Within HSE06 on r2SCAN geometries, an O vacancy with one H 4.0 Å away (charge 0; as H on metal; the missing O was bonded to 1 Ga and 3 Zn; the metals nearest to the vacant site are Zn at 1.6 Å, Zn at 1.7 Å, Zn at 1.8 Å, Zn at 3.5 Å and Zn at 3.5 Å) in In-Ga-Zn oxide (amorphous, 1:3:6 metal atomic ratio) (remark: not checked against measurements; a learned potential made the glass; this form is never the stable one in HSE06) is found to have a standard deviation of the whole ESR pattern from In, Ga and H hyperfine splittings of 4.3 mT, a standard deviation of the whole ESR pattern from In, Ga and H hyperfine splittings (without the nucleus that adds most) of 2.1 mT and a participation ratio of the spin (as a share of a cell of about 150 atoms) of 0.041. Within LAK on r2SCAN geometries, an O vacancy with one H 2.5 Å away (charge 0; as H on metal; the missing O was bonded to 3 Ga; the metals nearest to the vacant site are Ga at 1.8 Å, Ga at 1.8 Å, Ga at 2.5 Å, Ga at 3.1 Å and Ga at 3.4 Å) in amorphous Ga2O3 (remark: not checked against measurements; a learned potential made the glass; this form is never the stable one in HSE06) is found to have a standard deviation of the whole ESR pattern from In, Ga and H hyperfine splittings of 110.0 mT, a standard deviation of the whole ESR pattern from In, Ga and H hyperfine splittings (without the nucleus that adds most) of 14.7 mT and a participation ratio of the spin (as a share of a cell of about 180 atoms) of 0.034. Within LAK on r2SCAN geometries, an O vacancy with one H 3.6 Å away (charge 0; as H on metal; the missing O was bonded to 1 In, 1 Ga and 1 Zn; the metals nearest to the vacant site are In at 1.9 Å, In at 2.0 Å, In at 2.1 Å, In at 3.3 Å and In at 3.8 Å) in amorphous In-Ga-Zn oxide (In:Ga:Zn = 2:1:2) (remark: not checked against measurements; a learned potential made the glass; this form is never the stable one in HSE06) is found to have a standard deviation of the whole ESR pattern from In, Ga and H hyperfine splittings of 205.3 mT, a standard deviation of the whole ESR pattern from In, Ga and H hyperfine splittings (without the nucleus that adds most) of 76.4 mT and a participation ratio of the spin (as a share of a cell of about 160 atoms) of 0.072. An O vacancy with one H 2.4 Å away (charge 0; as H on metal; the missing O was bonded to 2 In and 2 Zn; the metals nearest to the vacant site are In at 1.8 Å, In at 2.0 Å, In at 2.5 Å, Zn at 2.5 Å and Zn at 2.8 Å) in In-Ga-Zn oxide (amorphous, 5:1:6 metal atomic ratio) was studied in HSE06 on r2SCAN geometries (remark: not checked against measurements; a learned potential made the glass; it may ionize in a larger cell; this form is never the stable one in HSE06), where its standard deviation of the whole ESR pattern from In, Ga and H hyperfine splittings equals 305.6 mT, its standard deviation of the whole ESR pattern from In, Ga and H hyperfine splittings (without the nucleus that adds most) equals 86.2 mT and its participation ratio of the spin (as a share of a cell of about 160 atoms) equals 0.058. An O vacancy with one H 3.3 Å away (charge 0; as H on metal; the missing O was bonded to 1 In and 2 Zn; the metals nearest to the vacant site are In at 2.0 Å, In at 2.0 Å, In at 2.6 Å, In at 2.7 Å and In at 3.8 Å) in amorphous InZnO_x (In/Zn = 2/1) was studied in LAK on r2SCAN geometries (remark: not checked against measurements; a learned potential made the glass; it may ionize in a larger cell; this form is never the stable one in HSE06), where its standard deviation of the whole ESR pattern from In, Ga and H hyperfine splittings equals 225.5 mT, its standard deviation of the whole ESR pattern from In, Ga and H hyperfine splittings (without the nucleus that adds most) equals 135.9 mT and its participation ratio of the spin (as a share of a cell of about 170 atoms) equals 0.064. Within r2SCAN meta-GGA, an O vacancy holding one H (charge 0; as H on metal; the missing O was bonded to 1 In and 2 Ga; nearest metals Ga at 1.8 Å, Ga at 2.2 Å, In at 2.4 Å, In at 3.2 Å and In at 3.7 Å) in InGaZnO4 (amorphous, quench rate = 3 K/ps) (remark: not checked against measurements; a learned potential made the glass; it may ionize in a larger cell; this form is never the stable one in HSE06) is found to have a standard deviation of the whole ESR pattern from In, Ga and H hyperfine splittings of 156.1 mT, a standard deviation of the whole ESR pattern from In, Ga and H hyperfine splittings (without the nucleus that adds most) of 30.9 mT and a participation ratio of the spin (as a share of a cell of about 170 atoms) of 0.027. An O vacancy with one H 4.2 Å away (charge 0; as H on metal; the missing O was bonded to 2 In and 1 Ga; the metals nearest to the vacant site are Ga at 1.9 Å, Zn at 1.9 Å, Zn at 2.3 Å, In at 3.1 Å and Ga at 3.8 Å) in In-Ga-Zn oxide (amorphous, 1:3:2 metal atomic ratio) was studied in HSE06 on r2SCAN geometries (remark: not checked against measurements; a learned potential made the glass; this form is never the stable one in HSE06), where its standard deviation of the whole ESR pattern from In, Ga and H hyperfine splittings equals 26.9 mT, its standard deviation of the whole ESR pattern from In, Ga and H hyperfine splittings (without the nucleus that adds most) equals 9.4 mT and its participation ratio of the spin (as a share of a cell of about 170 atoms) equals 0.045. Within HSE06 on r2SCAN geometries, an O vacancy holding one H (charge 0; as H on metal; the missing O was bonded to 3 Ga; nearest metals Ga at 1.6 Å, Ga at 2.2 Å, Ga at 2.6 Å, Ga at 2.8 Å and Ga at 3.1 Å) in amorphous InGaO_x (In/Ga = 1/2) (remark: not checked against measurements; a learned potential made the glass; this form is never the stable one in HSE06) is found to have a standard deviation of the whole ESR pattern from In, Ga and H hyperfine splittings of 206.7 mT, a standard deviation of the whole ESR pattern from In, Ga and H hyperfine splittings (without the nucleus that adds most) of 54.5 mT and a participation ratio of the spin (as a share of a cell of about 180 atoms) of 0.040.